First-principles data

HSE06 hybrid DFT predicts that Al5InSb6 (P31m) has a calculated electronic band gap of 1.5 eV.
r2SCAN+rVV10 predicts that the (110) surface of Co3Si (Cmcm) (14.2 Å slab) has a work function Φ of 4.4 eV.
r2SCAN+D3(BJ) predicts that a P_Ru center in layered perovskite Sr2RuO4 (I4/mmm) (site fraction 1/5) (remark: doubtful: the average over energy may be far from the value at the Fermi level itself, and can even change the other way) has an electronic DOS in a window of about ±0.4 eV centered on the Fermi energy of 0.355 states/eV per atom.
SCAN+rVV10 predicts that a Sb_S center in 1T-NbS2 (site fraction 1/18) (remark: doubtful: it includes the strain energy of another functional's geometry) has a substitutional energy of 2.0 eV.
r2SCAN meta-GGA gives MgV2HfO6 (R3) a calculated widest DOS gap near the Fermi level E_F of 0.384 eV and a calculated E_LUMO − E_HOMO of 0.079 eV.
HSE06 hybrid DFT gives a neutral S vacancy (site 2 of 4) in ScBiS2 (P1) (32-atom cell, from the pure elements) (remark: doubtful: a reported test of magnetic order or of stability may not show what is said of it) an energy of formation of 2.2 eV.
r2SCAN+D3(BJ)-ATM gives the (001) surface of LiBeN (P21/c) (9.4 Å slab) an ionization potential (IP) of 5.1 eV.
r2SCAN+D3(BJ) predicts that Hf2TaSn2Se10 (C2/m) has a cell parameter a of 14.06 angstrom, a lattice constant b of 3.720 angstrom and a c lattice constant of 14.66 angstrom.
OFR2 gives a Ni_i^{0} center in TiMoNi4Si9 (Cm) (45 atoms/cell) an electronic DOS in a window of about ±0.4 eV centered on the Fermi energy of 0.369 states/eV per atom.
DFT (PBEsol) gives Na3AgAl2B2S8 (C2) (remark: doubtful: the cell and its end members may not have kept one structure) a mixing energy relative to Ag2AlBS4 and Na2AlBS4 in the I-4 structure of 1.389 meV per atom.
r2SCAN meta-GGA gives the (100) surface of YSc2N3 (P21/m) (16.9 Å slab) a surface energy γ of 3.0 J/m².
DFT-LDA predicts that a Br_Te center (site 4 of 6) in Cd6HgSeTe6 (R3m) (site fraction 1/18) has a calculated E_LUMO − E_HOMO of 0.000 eV.
DFT (PBEsol) gives Pd3Si4 (C2/m) (remark: doubtful: two programs disagree under PBEsol) a 193 nm refractive index of 1.638.
DFT (PBEsol) gives VWSi4 (P4/mmm) an electronic DOS in a window of about ±0.4 eV centered on the Fermi energy of 0.309 states/eV per atom.
r2SCAN meta-GGA gives a neutral Mn vacancy in MnFe2Al (F-43m) (32-atom cell) (remark: doubtful: the cell may not be fully relaxed) a total spin moment m_s of the cell of 15.45 Bohr magnetons.
MS1 gives the (001) surface of HfTi2Sb (Cmcm) (7.8 Å slab) (remark: doubtful: it includes the strain energy of another functional's geometry) a surface energy γ of 1.9 J/m².